DFT results

DFT (LDA) gives Tl2Al5 (C2/m) a density of 6.388 g/cm³, a mean distance to the nearest neighbour of 2.783 Å, a lattice constant a of 8.869 Å, a lattice constant b of 3.029 Å, a lattice constant c of 10.57 Å and a β of the conventional cell of 95.16 °.

DFT-PBE gives Zn2PbSb (Pm, #6) a density of 8.188 g/cm³, a mean distance to the nearest neighbour of 2.809 Å, a lattice constant a of 4.228 Å, a lattice constant b of 4.169 Å, a lattice constant c of 5.631 Å and a β of the conventional cell of 110.1 °.